{"formula": "rutile SnO2", "case": "palladium replacing tin, charge 0, atom: Sn with 6 O at 2.05 to 2.07 Å, 3.2 Å from the defect", "xc": "r2SCAN ΔSCF", "remark": "such values missed their lab check, which had only other elements", "Sn 3d XPS chemical shift relative to the defect-free host [eV]": -0.09, "initial-state term of ΔEB(Sn 3d) (defective minus perfect crystal) [eV]": -0.04, "screening contribution to the Sn 3d binding-energy shift with respect to the pristine crystal [eV]": -0.05}